Crystal, Symmetry, Method, C44 [GPa], Hill-averaged Poisson ratio, Longitudinal wave velocity of the polycrystalline aggregate [km s⁻¹], Shear sound speed (polycrystalline) [km s⁻¹], θD^el [K]
hexagonal Mg3Sc3CuGe2 (magnesium scandium copper germanide), P-62m, PET-OMAD-S (machine-learned potential), 69.05, 0.213, 5.871, 3.547, 440.8